Q: What does r²SCAN+D4 give for CrGa<sub>2</sub>Te<sub>3</sub> in R3m, no. 160 (remark: the magnetic order is undecided)?
A: The largest atom-resolved magnetic moment is 3.68 μB, the saturation magnetization is 0.00 T, the absolute DOS spin polarization at E<sub>F</sub> is 0.00 % and the energy by which FM order is favored over the best competing order is -2 meV per magnetic atom.

Task: estimate the HSE06 result for SnTi<sub>2</sub>O<sub>6</sub> in P4<sub>2</sub>/mnm, no. 136.
Answer: magnetization M 0.00 μ_B/atom

Q: What does r²SCAN give for Li<sub>4</sub>BH<sub>10</sub>N<sub>3</sub> (100) in I2<sub>1</sub>3, no. 199?
A: The surface formation energy is 0.29 J/m².

Q: What does HSE06 give for MnCoY<sub>2</sub>O<sub>6</sub> in Cm, no. 8?
A: The computed energy gap is 2.40 eV.

Q: What does r²SCAN+rVV10 give for ScRbTeSe in R3m, no. 160?
A: The volume per atom is 30.2 Å3/atom.

Q: What does HSE06 with independent particles give for Lu2Ti3O7S2 in P21/m (wavelength: 420)?
A: The absorption coefficient α at λ = 420 nm from the HSE06 band structure is 1.65 per μm and the ε<sub>∞</sub> (HSE06-IPA) is 4.71.

Q: What does r²SCAN+rVV10 give for Zn<sub>3</sub>Cu<sub>2</sub>Ni<sub>2</sub>Ge in R-3m, no. 166?
A: The magnetization M is 0.00 μ_B/atom.

Task: estimate the r²SCAN result for ThPb<sub>2</sub>O<sub>4</sub> in R-3m, no. 166.
Answer: shear modulus of elasticity 12 GPa and E-modulus 32 GPa

Task: estimate the r²SCAN result for La<sub>4</sub>SiTe<sub>3</sub> (201) in Cmmm, no. 65 (remark: on (201), N next to La, H to La and Si).
Answer: dissociative adsorption barrier of gas-phase NH<sub>3</sub> (r2SCAN) 0.08 eV, ΔE‡_diss(NH<sub>3</sub>*, r²SCAN) 0.93 eV, r2SCAN saddle-point energy for NH<sub>3</sub> dissociation 0.08 eV and dissociative chemisorption energy of NH<sub>3</sub> with fragments on neighbouring sites at the r²SCAN level -0.69 eV

Q: What does a learned potential, on a structure that the potential relaxed and DFT didn't give for Al<sub>2</sub>CuNi<sub>5</sub>C in P4/mmm, no. 123?
A: The mean atomic volume of the structure optimised with a machine-learned potential and not with DFT is 10.84 Å3/atom, the formation energy from a machine-learning potential on its own relaxed structure without DFT relaxation is -0.305 eV/atom and the MLIP energy above competing phases (MLIP-relaxed structure, no DFT relaxation) is 64 meV/atom.

Q: What does r²SCAN give for AgSc<sub>15</sub>O<sub>40</sub>Se<sub>8</sub> in P1, no. 1?
A: The decomposition energy (negative if stable) is 18 meV/atom.

Q: What does r²SCAN+U+rVV10 give for Mn4H17P9O23 in P1?
A: The volume per atom is 11.8 Å3/atom.

Q: What does r²SCAN give for Au<sub>3</sub>Y (010) in Pmmn, no. 59?
A: The work function is 4.13 eV.

Task: estimate the r²SCAN result for Zn<sub>7</sub>HgMg<sub>24</sub>O<sub>32</sub> in P4/mmm, no. 123.
Answer: incompressibility 170 GPa

Task: estimate the r²SCAN result for CsNb4O10 in C2/m.
Answer: theoretical density 4.37 g/cm³, decomposition energy (negative if stable) 77 meV/atom, cohesive energy E<sub>c</sub> 6.42 eV/atom and electronic DOS g(E<sub>F</sub>) 0.14 per eV per atom

Q: What does r²SCAN give for MgLiOF in Pnma, no. 62?
A: The formation energy is -2.93 eV/atom.